r2SCAN ΔSCF predicts that an Al–Li defect pair (Al_Ga–Li_Zn) in monoclinic InGaZnO4 (IGZO) (P2/m) (Ga and Zn ordered in rows, charge -1, atom: Li with 5 O at 1.95 to 2.47 Å, part of the defect) (remark: such values missed their lab check, which had only other elements) has a ΔEB(Li 1s) relative to Li_Zn (q = -1) of 0.02 eV, an initial-state Li 1s binding-energy shift with respect to the Li_Zn defect with charge -1 of 0.02 eV and a final-state relaxation contribution to the Li 1s BE shift (reference: Li on the Zn sublattice at charge -1) of 0.00 eV.
PBEsol ΔSCF on r2SCAN geometries gives Li at the Hf position (Li_Hf) in monoclinic hafnium oxide (charge -1, atom: Li with 5 O at 1.94 to 2.30 Å, part of the defect) (remark: such values missed their lab check, which had only other elements) a ΔEB(Li 1s) relative to Li_Hf (q = -3) of 0.47 eV.
PBEsol ΔSCF on r2SCAN geometries gives a S–Li defect pair (S_O–Li_i) in ZnO (zinc oxide) (charge +1, atom: Li with 3 O at 1.93 to 1.94 Å, 6 Zn at 2.42 to 2.50 Å and 1 S at 2.57 Å, part of the defect) (remark: such values missed their lab check, which had only other elements) a ΔEB(Li 1s) relative to Li_Zn (q = -1) of 2.29 eV.